Calculated properties

Ag2BeGeS4 (I-4) / r2SCAN with HSE06 band edges / p type limit above valence band 0.27 eV / n type limit below conduction band 0.98 eV
AgCuZnSnTe4 (#82) / r2SCAN+rVV10 with HSE06 band edges (remark: only lower bounds) / p type limit above valence band -0.13 eV / n type limit below conduction band 0.15 eV
Sr2SnS4 (#40) / r2SCAN+rVV10 with HSE06 band edges / p type limit above valence band 0.96 eV / n type limit below conduction band 1.12 eV
Bi3In5S12 (#12) / r2SCAN with HSE06 band edges / p type limit above valence band 0.97 eV / n type limit below conduction band 0.38 eV